formula & space group & system & functional & result \\
\hline
ordered Ga$_{0.125}$Al$_{0.875}$N & Cmmm, no. 65 & +1% (001) biaxial strain & PET-OMat-S (machine-learned potential) & mean lattice thermal conductivity at 300 K 20.74 W/(m K); mean lattice thermal conductivity at 300 K with a single isotope of each element 20.81 W/(m K) \\
Cd$_{3}$ZnMg$_{2}$Se$_{4}$Te$_{2}$ & P1, no. 1 & - & PBEsol & formation energy -0.70 eV per atom \\